We ran PET-OMat-S (machine-learned potential) on BaCoRhAsP (space group C222) (1 + 1 superlattice) and found that its bulk modulus B is 66 GPa. When rhombohedral Ti3V3MoFe (space group #146) (1/1 superlattice) is calculated with MACE-MPA-0 (machine-learned potential), the average volume per atom is 14.3 Å^3/atom.